Within DFT-LDA, P21/c-phase ZrO2 with an uncompensated oxygen-vacancy concentration of 3.12% of oxygen sites (epitaxially constrained to the polar phase's -2% biaxially strained (001) plane, in its own most stable orientation, Zr32O62 cell) (remark: not checked against measurements) is found to have a film energy relative to the polar orthorhombic phase (Pca2_1) film of -22.7 meV per formula unit.
Within rev-vdW-DF2//r2SCAN+rVV10, the reaction Al* + F* + HNMe2(g) → Al(NMe2)* + HF(g) at a top Al atom (originally bonded to 3 F and 3 O) on F-terminated α-Al2O3(0001) (10.2 F/nm²) (reconstructed surface, 1.37 nm² cell) (remark: not checked against measurements; the surface has many rebuilt forms, and lower ones may exist) is found to have a reaction energy of the ligand's uptake of -0.05 eV.
Within DD-PBE0 on HSE06 geometries, As on N's site next to Sc on Ga's site in wurtzite GaN in P63mc (charge +2, spin 1, about Cs symmetry, nucleus: N with 4 Ga at 1.91 to 1.97 Å, 3.24 Å from the atom with the most spin, mean of 2 alike) is found to have a ¹⁴N isotropic hyperfine coupling constant of 3.04 MHz, a ¹⁴N dipolar HFCC A_dip (A∥ = A_iso + 2A_dip) of 2.48 MHz, a CQ(¹⁴N) of -0.46 MHz and a site spin magnetisation (Voronoi-cell integration) of 0.095 electrons.
The band of the O-H stretch of weakly hydrogen-bonded OH bonded to Al (one mode per cell) at the reacting site after the step O-H* + SiMe3(NMe2) → O-SiMe3* + HNMe2 on AlN(10-10) surface with each top-layer Al capped by one OH and each top-layer N by one H (computational cell 0.9 nm² in area) was studied in rev-vdW-DF2 (remark: the product may have lower forms), where its ν̃_harm equals 3686 cm⁻¹.
adsorbed MoF6 on fluorinated bixbyite-phase Y2O3(111) with a bridging F density of 3.1 nm⁻² (molecular adsorption, coverage 0.52 nm⁻²) was studied in r2SCAN+rVV10 (remark: partly dissociated, with a bond stretched by over 18%; a bond of the surface opens), where its min. d(F–Y), adsorbate F to surface Y equals 2.32 angstrom, its min. d(Mo–O), adsorbate Mo to surface O equals 1.75 angstrom and its largest change in d(Mo–F) from the free to the adsorbed molecule equals 0.407 angstrom.
the step CH3OH* → CH3O* + H* on DMBD-precovered Ru(0001) (1.3 DMBD/nm²) (1.59 nm² cell, dmbd: 2,3-dimethylbutadiene) was studied in rev-vdW-DF2, where its breaking O-H bond distance at the TS equals 1.40 angstrom, its magnitude of the TS imaginary frequency with the slab atoms held fixed equals 1168 cm⁻¹, its net QTAIM charge on the adsorbate in the transition state equals -0.40 e and its ΔZPE‡ (forward) equals -0.23 eV.
Within r2SCAN meta-GGA, an In atom (bonded to 6 O; 3.75 Å from the defect) at an O vacancy (charge 0; the missing O was bonded to 2 In and 1 Ga; nearest metals In at 1.6 Å, Ga at 1.7 Å, In at 2.6 Å, In at 3.3 Å and In at 3.6 Å) in amorphous In-Ga oxide (In:Ga = 2:1) (remark: not checked against measurements; a learned potential made the glass; with the core hole its sign may differ) is found to have an In 1s binding energy shift in the initial-state approximation, relative to the In mean in the pristine film of -0.13 eV and an initial-state In 1s core-level binding energy shift relative to the same atom in the defect-free structure of -0.04 eV.
Within r2SCAN meta-GGA, a Ga vacancy near the interface of HfO2 on GaAs(110) (3.3 Å into the GaAs from interface 2, the lower (110) face of GaAs against HfO2, at a site bonded to 4 As) (remark: one site in one model; one charge is only metastable; a broken-symmetry spin state; the same calculation in HSE06 missed its lab check) is found to have a 0/-1 CTL relative to the GaAs VBM of -0.13 eV.
Within LAK on r2SCAN geometries, a Ga atom (bonded to 5 O; 3.97 Å from the defect) at interstitial H (charge -1; as a hydroxyl; nearest metals Ga at 2.4 Å, Ga at 2.5 Å, Ga at 2.6 Å, Ga at 3.1 Å and Ga at 3.2 Å) in amorphous Ga-Zn-O with Ga:Zn = 5:1 (remark: such values missed their lab check; a learned potential made the glass; metals trap two of the electrons; includes a lasting rearrangement of the glass) is found to have a ⁷¹Ga quadrupolar coupling constant C_Q of 11.8 MHz.
The band of the bend of OH bonded to Si (mixed with the Si-O stretch of OH bonded to Si; the lower in wavenumber of 2 such; 2 modes per cell) at the reacting site after the step Hf-O-H* + AlMe3 → Hf-O-AlMe2* + CH4 (earlier: HfCl4 binds at O-H and loses Cl as HCl, then H2O replaces the grafted group's Cl with OH, releasing HCl (three times)) on α-cristobalite SiO2(101) with 4.9 single silanols per nm² (1.6 nm² cell) was studied in rev-vdW-DF2 (remark: not checked against measurements; the product may have lower forms), where its IR intensity per cell with the field normal to the surface equals 73 km/mol.
Within one-shot HSE06 on r2SCAN+rVV10 orbitals and geometries, a free-standing (111) film of 5 cation layers cut from monoclinic (P21/c) Hf0.5Zr0.5O2 (Hf and Zr in alternate planes, with 3 HCl taken up on each face per 49 Å² cell) (remark: not checked against measurements; sensitive to the arrangement of H; the k-mesh can miss a band edge) is found to have an electron affinity from the bulk CBM, averaged over both surfaces of 4.33 eV.
MoCl5 on NH-precovered Mo(321) (10.8 NH/nm²) (slab area 1.11 × 10⁻¹⁴ cm² per cell) was studied in rev-vdW-DF2 (remark: the layer rearranges into a higher form than its reference, and a lower one may exist), where its shortest bond from adsorbate Mo to surface Mo equals 2.50 angstrom, its minimum bond length from adsorbed-species chlorine to surface molybdenum equals 2.52 angstrom and its maximum Mo-Cl bond length within the adsorbate equals 2.60 angstrom.
an O-vacancy–2H complex near the interface of a SiO2 overlayer on the polar Al0.25Ga0.75N faces (1.0 Å into the a-SiO2 layer from interface 1 with the (0001) metal face of Al0.25Ga0.75N) was studied in r2SCAN meta-GGA (remark: one site in one model; includes a wider rearrangement of the stack; not checked against measurements), where its E_bind(2 H) referenced to free atoms, positive for binding, q = +2 for both initial and final states equals 5.73 eV and its binding energy w.r.t. 2 gas-phase H atoms (positive when bound), mid-gap Fermi level of Al0.25Ga0.75N equals 5.73 eV.
Within G0W0@ωB97X-D3(BJ)//ωB97X-D3(BJ), gaseous Mo(C6H6)2 (name: bis(benzene)molybdenum) (remark: not checked against measurements) is found to have a binding energy of occupied level 1 counted down from the HOMO, degenerate levels counted once of 5.2 eV, a binding energy of occupied level 2 counted down from the HOMO, degenerate levels counted once of 6.3 eV, a binding energy of occupied level 3 counted down from the HOMO, degenerate levels counted once of 9.6 eV, a binding energy of occupied level 4 counted down from the HOMO, degenerate levels counted once of 10.1 eV, a binding energy of occupied level 5 counted down from the HOMO, degenerate levels counted once of 11.8 eV and a binding energy of occupied level 6 counted down from the HOMO, degenerate levels counted once of 12.1 eV.
Sn-substituted diamond (Fd-3m, Sn/(Sn+C) = 3.12%, Sn content 5.5×10²¹ cm⁻³) (non-SOC calculation, ordered array of neutral impurities, host at its undoped r2SCAN lattice constants) was studied in TASK on r2SCAN geometries (remark: not checked against measurements), where its Ω_cell × rms electron–dopant matrix element Mkk′ for k and k′ 1.25 Å⁻¹ apart at 0.34 eV from the band edge equals 39 eV Å³.
Within optB88-vdW//rev-vdW-DF2, the reaction O2* → 2 O* on Ir(111) precovered with 7.8 Cl per nm² (1.03 nm² cell) (remark: the same calculation in rev-vdW-DF2 missed its lab check on clean surfaces' barriers; the layer rearranges into a higher form than its reference, and a lower one may exist; the search may have missed a lower arrangement of the layer) is found to have a barrier height from the adsorbed reactant to the transition state of 0.13 eV, an activation energy of the reverse reaction from the separately adsorbed products of 1.28 eV and a transition-state destabilisation relative to the clean surface, both energies referenced to the gas (positive = less stable) of 0.64 eV.
Within r2SCAN+rVV10 on r2SCAN geometries, an excess Ir atom in non-crystalline Si4O5N2 (εF = Eg/2, referenced to the VBM) (remark: not checked against measurements; a learned potential made the glass) is found to have a minimum-energy charge state q of 0.00 e.
Within LAK on r2SCAN+rVV10 geometries, 2H-phase MoSe2 (P63/mmc) with 2.08% Sb-for-Se substitution (dopant concentration 6.7×10²⁰ cm⁻³) (bulk layered compound, periodic impurities in the neutral charge state, lattice vectors from r2SCAN+rVV10 before doping, SOC off) (remark: the same calculation in HSE06 missed its lab check) is found to have a calculated dopant-induced band-gap change ΔEg between host-derived band edges of -0.056 eV.
Within LC-ωPBE-D3(BJ)/SMD//B3LYP-D4, Al–O bond cleavage in AlF2(H2O)-OAl(OH)2(H2O) (a cluster model of Al2O3) by OH⁻ in aqueous solution (hydrolysis reaction, 3 additional explicit waters, etchant concentration 1 mol/L) (remark: this method missed its lab check; the change with temperature is unreliable; the metal has fewer neighbors than in many solids, so may react far more easily than its film; the metal may hold too few waters; ωB97M-V's barriers on metals are below measured ones; forms with a further bridge, which can be much lower, were left out) is found to have a decadic logarithm of the Eyring–Polanyi rate per bond in s⁻¹ at 80 °C with etchant at 1 mol dm⁻³ of 10.0.
Within rev-vdW-DF2, AlI* → Al* + I* bond scission on Al/Co-terminated CoAl (110) pre-covered with 5.5 P nm⁻² (slab area 0.91 × 10⁻¹⁴ cm² per cell) (remark: this method missed its lab check on clean surfaces' barriers) is found to have an activation energy of the reverse reaction from the separately adsorbed products of 0.41 eV and an apparent activation energy relative to the gas-phase reactant of -1.80 eV.
the reaction SiHCl3* → SiCl3* + H* on Ni-terminated δ-Ni2Si(100) (axes b < a < c) precovered with 22.9 Ni per nm² (1.05 nm² cell) was studied in r2SCAN+rVV10//rev-vdW-DF2 (remark: the same calculation in rev-vdW-DF2 missed its lab check on clean surfaces' barriers; may include the slab's own magnetism; an adsorbed state may be short-lived; it may split as it lands; the saddle is mainly another motion than the bond's breaking), where its barrier height from the adsorbed reactant to the transition state equals 0.05 eV.
Cl trapped at a vacancy of Ta in hexagonal tantalum diboride in P6/mmm, No. 191 was studied in r2SCAN+rVV10 on rescaled r2SCAN geometries (remark: not checked against measurements; the real crystal is probably full of vacancies, unlike this ideal one; the small cell strains the interstitial, raising its energy), where its base-10 logarithm of the number of vacancies per host atom needed to bind half of the chlorine atoms at 100 °C equals -62.0, its base-10 logarithm of the number of vacancies per host atom needed to bind half of the chlorine atoms at 400 °C equals -34.9 and its base-10 logarithm of the number of vacancies per host atom needed to bind half of the chlorine atoms at 800 °C equals -22.4.
Within r2SCAN meta-GGA, an O atom (bonded to 3 Ga; 3.13 Å from the defect) at an O vacancy holding one H (charge -1; as H on metal; the missing O was bonded to 3 Ga; nearest metals Ga at 1.4 Å, Ga at 1.5 Å, Ga at 2.6 Å, Ga at 2.8 Å and Ga at 3.4 Å) in amorphous-phase Ga2O3 (remark: not checked against measurements; a learned potential made the glass; the structure isn't a minimum in HSE06; metals trap two of the electrons; without the cell's charged background, about 0.2 eV higher per unit of positive charge; with the core hole its sign may differ) is found to have an O 1s binding energy shift in the initial-state approximation, relative to the O mean in the pristine film of 0.70 eV and an initial-state O 1s core-level binding energy shift relative to the same atom in the defect-free structure of 0.33 eV.
Within rev-vdW-DF2, an ordered monolayer of the phosphonic acid C2H7O3P (R-PO(OH)2 → RPO3H* + ½ H2, R = ethyl) on clean NiAl(110) (3.46 molecules/nm², 2 per cell) is found to have an avg. no. of bonds to substrate of 2 per molecule and a mean bond length between adsorbate O and surface Al of 1.90 angstrom.
Within HSE06 ΔSCF on r2SCAN+rVV10 geometries, an Al atom (in C6H18AlN3; bonded to 3 N, and to Ge of the surface) of reacted Al(NMe2)3 (inserted into a surface Ge-Si bond) on Si0.5Ge0.5(100)-(2×1), with one H on each dimer atom (coverage 0.82 per nm²) (remark: not checked against measurements; one random arrangement of the alloy; other products may be lower) is found to have a core-level Al 2p3/2 binding-energy shift (relative to Al bonded to 3 N in gaseous Al(NMe2)3) of -1.09 eV.
InGaZnO4 (space group R3m) with 6.25% Pb substitution on the Ga sublattice (7.7×10²⁰ cm⁻³) (host crystal with unmixed Ga and Zn layers at its undoped r2SCAN lattice constants, regularly spaced neutral dopants, without spin-orbit effects) was studied in r2SCAN meta-GGA (remark: not checked against measurements; a negative gap means that bands overlap; its carriers are neither clearly free nor bound), where its calculated E_LUMO − E_HOMO of the doped cell over the sampled k-points equals -0.061 eV.
one F atom on free-standing pristine monolayer 1H-MoS2 (where it lands) was studied in r2SCAN+rVV10 (remark: within the noise), where its 3rd highest harmonic normal-mode frequency of the guest with all host atoms frozen equals 94 cm⁻¹.
Within rev-vdW-DF2, Ta(CH3O)2(NH2)* + CH3O* formation from Ta(CH3O)3(NH2)* on the (10-11) plane of ε-TaN with a terminating N layer (remark: this method puts whole depositions too far uphill) is found to have a ΔE of reaction with adsorbates at infinite separation of -0.28 eV.
Within RPBE on rescaled r2SCAN geometries (VASP), Cu on Sc's site at the coherent twin boundary on (111) in cubic scandium trialuminide in Pm-3m, No. 221 (reflection twin, referenced to its site in the bulk) (remark: not checked against measurements; the reference site may not be converged) is found to have an E_seg (0.0 Å from the fault midplane, coordinated by 12 Al) of -0.117 eV and an E_seg (2.3 Å from the fault midplane, coordinated by 12 Al) of -0.186 eV.
Within harmonic transition-state theory on r2SCAN+rVV10//rev-vdW-DF2, the reaction RhCl(CO)2* → Rh(CO)2* + Cl* on Si-terminated MnP-type RhSi(011) (axes b < a < c) precovered with 12.6 Si per nm² (1.58 nm² cell) (remark: the same calculation in rev-vdW-DF2 missed its lab check on clean surfaces' barriers; the surface itself rearranges; an adsorbed state may be short-lived; it may split as it lands; the saddle has no imaginary mode on a rigid slab; the search may have missed a lower arrangement of the layer; the saddle is mainly another motion than the bond's breaking; may be too fast, as any rise to the separated fragments isn't counted) is found to have a decadic logarithm of the forward rate coefficient in s⁻¹ at 200 °C of 7.9, a decadic logarithm of the forward rate coefficient in s⁻¹ at 300 °C of 8.7 and a decadic logarithm of the forward rate coefficient in s⁻¹ at 400 °C of 9.3.
Within DFT (PBEsol), the band of the O-H stretch of OH bonded to Si (one mode per cell) at the reacting site before the step O-H* + O-MoO2Cl* → (O)2MoO2* + HCl (earlier: MoO2Cl2 binds at O-H and loses Cl as HCl) on Si(100)-2×1 saturated with one OH and one H per dimer (OH groups aligned on one side of the row) (computational cell 1.2 nm² in area) (remark: another conformer than in r2SCAN+rVV10) is found to have a mean length of the bonds involved in the stretch of 0.973 angstrom.
Within r2SCAN+rVV10, the removal of one surface atom as Zr(g) on initially clean ZrN(100) after adsorption of 19.1 O atoms per nm² (periodic surface cell, 0.84 nm² in area) (remark: not checked against measurements; a rebuilt layer, which a real surface needn't reach; an upper bound; the slab may be too thin) is found to have an energy required for removal at the least strongly held site found, any ligands being taken from the surface of 13.87 eV.